Computed values

Within DFT-r2SCAN, the (0001) surface of Li2AgP in P6_3/mmc (11.5 Å film) is found to have an ionisation energy of 2.06 eV.
Neutral V_Se in a sheet of Hf3SnSe2S6 (36-atom cell) was studied in DFT-PBEsol, where its ionisation energy equals 6.02 eV.
Within HSE06@PBE, the (11-20) surface of MgCdZn2S4 in P3m1 (9.8 Å film) is found to have an ionisation energy of 6.72 eV.
The (11-20) surface of Si2GeSn in P3m1 (4.1 Å film, hydrogen-capped) was studied in DFT-PBEsol, where its ionisation energy equals 5.45 eV.
The (11-20) surface of Al2NP in P3m1 (3.5 Å film) was studied in DFT (LDA), where its ionisation energy equals 5.77 eV.
Within PBE+D3, a 2D sheet of P-aurous bromide (4 layers) is found to have an ionisation energy of 5.02 eV.
A 2D sheet of SnSSe in P3m1 (1 layer) was studied in LAK (remark: doubtful), where its ionisation energy equals 6.71 eV.
A sheet of W2MoS6 in Cm (2 layers) was studied in PBE+D3(BJ) (remark: doubtful), where its ionisation energy equals 5.26 eV.
Within optB88-vdW, the (11-20) surface of SnGe4C in P3m1 (3.9 Å film) is found to have an ionisation energy of 4.67 eV.
The (10-10) surface of Hg3Zn2CdS3Se3 in P31m (6.2 Å film) was studied in DFT-PBEsol, where its ionisation energy equals 5.94 eV.
The (100) surface of Na2CdSnTe4 in I-42m (8.2 Å film) was studied in HSE06@PBE, where its ionisation energy equals 5.97 eV.
Within DFT-PBE, the (010) surface of InGaPAs in Cm (8.2 Å film) is found to have an ionisation energy of 5.19 eV.
Within r2SCAN+rVV10, a 2D sheet of Hf4PtS8Se2 is found to have an ionisation energy of 6.21 eV.
The (11-20) surface of LaAgO2 in R-3m (3.8 Å film) was studied in DFT-PBE, where its ionisation energy equals 4.74 eV.
Within DFT (LDA), the (010) surface of CdHgZnTe3 in Imm2 (6.7 Å film) is found to have an ionisation energy of 5.22 eV.
A (110) slab of magnesium telluride (about 12 Å thick, with Se for the outermost Te) was studied in DFT-r2SCAN, where its ionisation energy equals 4.69 eV.
A 2D sheet of GeCr2SiSe6 in R3 (1 layer) was studied in DFT (LDA), where its ionisation energy equals 5.88 eV.
The (11-20) surface of In4GaAs4Sb in R3m (8.6 Å film) was studied in DFT-PBEsol, where its ionisation energy equals 4.84 eV.
Within HSE06@PBE, the (010) surface of silicon(IV) oxide in Cc (4.4 Å film) is found to have an ionisation energy of 9.68 eV. In experiments on SiO2 (amorphous), the ionisation energy is 9.4 eV.
Within DFT-PBE, a 2D sheet of In5GaTe6 is found to have an ionisation energy of 5.39 eV.
The (11-20) surface of CuCrS2 in R3m (6.9 Å film) was studied in DFT-r2SCAN, where its ionisation energy equals 5.03 eV.
Within HSE06@PBE, the (010) surface of Al3PAs2 in Cc (17.9 Å film) is found to have an ionisation energy of 5.85 eV.
The (010) surface of GeSnO4 in Cmmm (6.6 Å film) was studied in DFT-PBEsol, where its ionisation energy equals 7.90 eV.
The (10-10) surface of wurtzite cuprous hydride (12.2 Å film) was studied in DFT-PBE, where its ionisation energy equals 4.40 eV.
Within DFT-PBE, the (11-20) surface of NaAuTe in P6_3/mmc (9.4 Å film) is found to have an ionisation energy of 5.15 eV.
The (10-10) surface of R8 germanium (3.6 Å film, hydrogen-capped) was studied in DFT-PBEsol, where its ionisation energy equals 5.39 eV.
Within rev-vdW-DF2, the (010) surface of In2GaP2As in Imm2 (18.4 Å film) is found to have an ionisation energy of 5.08 eV.
The (11-20) surface of Ga2NAs in P3m1 (3.6 Å film) was studied in RPBE, where its ionisation energy equals 5.19 eV.
A 2D sheet of W3S4Se2 in Cm (1 layer) was studied in optB88-vdW (remark: doubtful), where its ionisation energy equals 5.32 eV.
Within DFT-PBE, the (001) surface of SrCuO2 in Cmcm (8.0 Å film) is found to have an ionisation energy of 3.94 eV.
The (010) surface of Al3NPSb in Cm (7.3 Å film) was studied in DFT-PBEsol, where its ionisation energy equals 5.02 eV.
A sheet of BiSbSeTe2 in R3m (1 layer) was studied in PBE+D3(BJ) (remark: doubtful), where its ionisation energy equals 5.09 eV.